| crystal | symmetry | method | result |
|---|---|---|---|
| Ba2O6ScV | Fm-3m | r2SCAN + SOC | magnitude of the valence-band spin splitting 0.00 meV; spin-splitting coefficient αVB 0.00 eV Å; magnitude of the conduction-band spin splitting 0.00 meV; SOC-induced spin-splitting parameter α (conduction band) 0.00 eV Å |
| Ni2Sn2VY | Pmn21 | r2SCAN + SOC | magnitude of the valence-band spin splitting 1 meV; magnitude of the conduction-band spin splitting 10 meV; SOC-induced spin-splitting parameter α (conduction band) 0.28 eV Å |
| B2O6ScTl3 | P-3m1 | r2SCAN + SOC | magnitude of the valence-band spin splitting 0.00 meV; spin-splitting coefficient αVB 0.00 eV Å; magnitude of the conduction-band spin splitting 0.00 meV; SOC-induced spin-splitting parameter α (conduction band) 0.00 eV Å |
| KLaIn2Br6 | R3 | r2SCAN + SOC | magnitude of the valence-band spin splitting 21 meV; spin-splitting coefficient αVB 0.09 eV Å; magnitude of the conduction-band spin splitting 22 meV |
| Sr2NF (strontium nitride fluoride) | I41/amd | r2SCAN + SOC | magnitude of the valence-band spin splitting 0.00 meV; spin-splitting coefficient αVB 0.00 eV Å; magnitude of the conduction-band spin splitting 0.00 meV; SOC-induced spin-splitting parameter α (conduction band) 0.00 eV Å |
| AsGe2NaO6 | C2/c | r2SCAN + SOC | magnitude of the valence-band spin splitting 0.00 meV; spin-splitting coefficient αVB 0.00 eV Å; magnitude of the conduction-band spin splitting 0.00 meV; SOC-induced spin-splitting parameter α (conduction band) 0.00 eV Å |
| C10H10BrNO3S | P-1 | r2SCAN + SOC | magnitude of the valence-band spin splitting 0.00 meV; spin-splitting coefficient αVB 0.00 eV Å; magnitude of the conduction-band spin splitting 0.00 meV; SOC-induced spin-splitting parameter α (conduction band) 0.00 eV Å |
| AcAlO8V2 | P-3m1 | r2SCAN + SOC | magnitude of the valence-band spin splitting 0.00 meV; spin-splitting coefficient αVB 0.00 eV Å; magnitude of the conduction-band spin splitting 0.00 meV; SOC-induced spin-splitting parameter α (conduction band) 0.00 eV Å |